When rhombohedral ZnFe2CrO6 (R3, rhombohedral) is calculated with r²SCAN+U, the total magnetic moment per atom is 0.80 μ_B/atom.

When LuPt2Sn (P63/mmc) is calculated with r2SCAN meta-GGA, the bulk modulus B is 150 GPa.

We ran r2SCAN meta-GGA on orthorhombic SrOsO2N (Ima2, orthorhombic) and found that its formation energy is -1.51 eV per atom.

When monoclinic MgMnF4 (P2_1/c, monoclinic) is calculated with r²SCAN+U, the maximum local magnetic moment is 4.24 Bohr magnetons, the saturation magnetization is 0.00 T and the magnetic energy difference ΔE = E_other − EFM (lowest-energy other order) is -9 meV per magnetic atom.

We ran r²SCAN+U on monoclinic Li2Mn3SbO8 (C2/m, monoclinic) and found that its formation energy is -2.02 eV per atom.

We ran r2SCAN meta-GGA on perovskite CaCoH3 and found that its total magnetic moment per atom is 0.00 μ_B/atom.

When monoclinic TaSiCl8 (C2/m, monoclinic) is calculated with r²SCAN+rVV10, the volume is 26.6 Å^3/atom.

We ran r²SCAN+rVV10 on Cs2PdBrF3 (Amm2) and found that its density is 4.86 g/cm^3, its energy relative to competing phases is -9 meV/atom and its E_coh per atom is 3.61 eV per atom.

We ran r2SCAN meta-GGA on orthorhombic BaBiTa2N5 (Amm2, orthorhombic) and found that its total magnetic moment per atom is 0.00 μ_B/atom.

When LiNiF3 (Pnma) is calculated with r2SCAN meta-GGA, the total magnetic moment per atom is 0.00 μ_B/atom.

When triclinic SrRhF7 (P-1, triclinic) is calculated with r2SCAN meta-GGA (remark: the magnetic order is undecided), the maximum local magnetic moment is 0.97 Bohr magnetons, the saturation magnetization is 0.17 T and the magnetic energy difference ΔE = E_other − EFM (lowest-energy other order) is 0.0 meV per magnetic atom.

When monoclinic Cd2CrVO6 (P2_1/c, monoclinic) is calculated with r2SCAN meta-GGA, the total magnetic moment per atom is 0.00 μ_B/atom.

We ran r²SCAN+rVV10 on PdTlPb (P4/mbm) (no spin) and found that its calculated electronic band gap is 0.00 eV.

We ran HSEsol on orthorhombic K2MgCdAs2 (Ibam, orthorhombic) and found that its volume is 26.4 Å^3/atom.

When cubic Li4MnH6 (Im-3m, cubic) is calculated with a test of r²SCAN's magnetic order (no splitting calculated), the average altermagnetic spin splitting (HSE06) is 0.000 eV.

We ran r2SCAN meta-GGA on orthorhombic RbUF4 (Pnma, orthorhombic) and found that its formation energy is -3.68 eV per atom.